Calculated properties

binary-encounter-Bethe (BEB) theory on G0W0 levels//ωB97X-D3(BJ) predicts that gaseous BiMe (name: methylbismuth) (remark: not checked against measurements) has a total electron-impact ionization cross section at 10 eV of 0.834 Å², a total electron-impact ionization cross section at 12 eV of 1.88 Å², a total electron-impact ionization cross section at 15 eV of 3.24 Å², a total electron-impact ionization cross section at 20 eV of 5.30 Å², a total electron-impact ionization cross section at 30 eV of 7.67 Å² and a total electron-impact ionization cross section at 50 eV of 8.88 Å².
binary-encounter-Bethe (BEB) theory on G0W0 levels//ωB97X-D3(BJ) predicts that gaseous IrBr(CO)2 (name: bromodicarbonyliridium) (remark: not checked against measurements) has a total electron-impact ionization cross section at 10 eV of 0.105 Å², a total electron-impact ionization cross section at 12 eV of 1.01 Å², a total electron-impact ionization cross section at 15 eV of 3.01 Å², a total electron-impact ionization cross section at 20 eV of 6.24 Å², a total electron-impact ionization cross section at 30 eV of 11.1 Å² and a total electron-impact ionization cross section at 50 eV of 15.0 Å².
binary-encounter-Bethe (BEB) theory on G0W0 levels//ωB97X-D3(BJ) gives gaseous SeCl(NHtBu) (name: (tert-butylamido)chloroselenium) (remark: not checked against measurements) a total electron-impact ionization cross section at 10 eV of 0.302 Å², a total electron-impact ionization cross section at 12 eV of 1.12 Å², a total electron-impact ionization cross section at 15 eV of 3.58 Å², a total electron-impact ionization cross section at 20 eV of 8.61 Å², a total electron-impact ionization cross section at 30 eV of 15.6 Å² and a total electron-impact ionization cross section at 50 eV of 21.0 Å².
binary-encounter-Bethe (BEB) theory on G0W0 levels//ωB97X-D3(BJ) predicts that gaseous MoO2(NH2)2 (name: diamidodioxomolybdenum) (remark: not checked against measurements) has a total electron-impact ionization cross section at 10 eV of 0.0136 Å², a total electron-impact ionization cross section at 12 eV of 0.392 Å², a total electron-impact ionization cross section at 15 eV of 1.68 Å², a total electron-impact ionization cross section at 20 eV of 4.47 Å², a total electron-impact ionization cross section at 30 eV of 8.46 Å² and a total electron-impact ionization cross section at 50 eV of 12.1 Å².
binary-encounter-Bethe (BEB) theory on G0W0 levels//ωB97X-D3(BJ) predicts that gaseous SeMe(NHtBu) (name: (tert-butylamido)(methyl)selenium) (remark: not checked against measurements) has a total electron-impact ionization cross section at 10 eV of 0.624 Å², a total electron-impact ionization cross section at 12 eV of 1.50 Å², a total electron-impact ionization cross section at 15 eV of 3.85 Å², a total electron-impact ionization cross section at 20 eV of 8.91 Å², a total electron-impact ionization cross section at 30 eV of 16.0 Å² and a total electron-impact ionization cross section at 50 eV of 21.4 Å².
binary-encounter-Bethe (BEB) theory on G0W0 levels//ωB97X-D3(BJ) predicts that gaseous TiF2(NH2) (name: amidodifluorotitanium) (remark: not checked against measurements) has a total electron-impact ionization cross section at 10 eV of 0.0716 Å², a total electron-impact ionization cross section at 12 eV of 0.303 Å², a total electron-impact ionization cross section at 15 eV of 0.801 Å², a total electron-impact ionization cross section at 20 eV of 2.48 Å², a total electron-impact ionization cross section at 30 eV of 5.02 Å² and a total electron-impact ionization cross section at 50 eV of 7.47 Å².
binary-encounter-Bethe (BEB) theory on G0W0 levels//ωB97X-D3(BJ) predicts that gaseous BCl2(hmds) (name: (bis(trimethylsilyl)amino)dichloroborane) (remark: not checked against measurements) has a total electron-impact ionization cross section at 10 eV of 0.0313 Å², a total electron-impact ionization cross section at 12 eV of 0.789 Å², a total electron-impact ionization cross section at 15 eV of 4.53 Å², a total electron-impact ionization cross section at 20 eV of 13.4 Å², a total electron-impact ionization cross section at 30 eV of 25.5 Å² and a total electron-impact ionization cross section at 50 eV of 34.8 Å².
binary-encounter-Bethe (BEB) theory on G0W0 levels//ωB97X-D3(BJ) gives gaseous CHF2CHF (name: 1,2,2-trifluoroethyl radical) (remark: not checked against measurements) a total electron-impact ionization cross section at 10 eV of 0.000216 Å², a total electron-impact ionization cross section at 12 eV of 0.0940 Å², a total electron-impact ionization cross section at 15 eV of 0.289 Å², a total electron-impact ionization cross section at 20 eV of 1.21 Å², a total electron-impact ionization cross section at 30 eV of 3.53 Å² and a total electron-impact ionization cross section at 50 eV of 6.09 Å².
binary-encounter-Bethe (BEB) theory on G0W0 levels//ωB97X-D3(BJ) gives gaseous GaHCl (name: chlorohydridogallium) (remark: not checked against measurements) a total electron-impact ionization cross section at 10 eV of 0.149 Å², a total electron-impact ionization cross section at 12 eV of 0.421 Å², a total electron-impact ionization cross section at 15 eV of 1.56 Å², a total electron-impact ionization cross section at 20 eV of 3.38 Å², a total electron-impact ionization cross section at 30 eV of 5.52 Å² and a total electron-impact ionization cross section at 50 eV of 7.04 Å².
binary-encounter-Bethe (BEB) theory on G0W0 levels//ωB97X-D3(BJ) gives gaseous MoCl4(OH) (name: tetrachloro(hydroxo)molybdenum) (remark: not checked against measurements) a total electron-impact ionization cross section at 10 eV of 0.0270 Å², a total electron-impact ionization cross section at 12 eV of 0.390 Å², a total electron-impact ionization cross section at 15 eV of 2.84 Å², a total electron-impact ionization cross section at 20 eV of 7.81 Å², a total electron-impact ionization cross section at 30 eV of 14.3 Å² and a total electron-impact ionization cross section at 50 eV of 19.4 Å².
binary-encounter-Bethe (BEB) theory on G0W0 levels//ωB97X-D3(BJ) predicts that gaseous ZrFCl2 (name: dichlorofluorozirconium) (remark: not checked against measurements) has a total electron-impact ionization cross section at 10 eV of 0.207 Å², a total electron-impact ionization cross section at 12 eV of 0.419 Å², a total electron-impact ionization cross section at 15 eV of 1.90 Å², a total electron-impact ionization cross section at 20 eV of 4.83 Å², a total electron-impact ionization cross section at 30 eV of 8.59 Å² and a total electron-impact ionization cross section at 50 eV of 11.6 Å².
binary-encounter-Bethe (BEB) theory on G0W0 levels//ωB97X-D3(BJ) predicts that gaseous AlMe2(NEt2) (name: (diethylamido)dimethylaluminium) (remark: not checked against measurements) has a total electron-impact ionization cross section at 10 eV of 0.299 Å², a total electron-impact ionization cross section at 12 eV of 1.04 Å², a total electron-impact ionization cross section at 15 eV of 3.56 Å², a total electron-impact ionization cross section at 20 eV of 9.24 Å², a total electron-impact ionization cross section at 30 eV of 17.2 Å² and a total electron-impact ionization cross section at 50 eV of 23.3 Å².